freestanding (-111)-oriented monoclinic ZrO2 (P21/c) thin film with a thickness of 6 cation layers, 1 substitutional Ba (surface-layer Zr site) and 1 V_O per 44 Å² supercell, clean slab by r2SCAN on r2SCAN+rVV10 geometries (remark: not checked against measurements) → solution energy (taking up rock-salt BaO and giving off monoclinic ZrO2) -1.089 eV per Ba, change on doping in the vacuum-level step (face near the dopants minus far face) -1.76 eV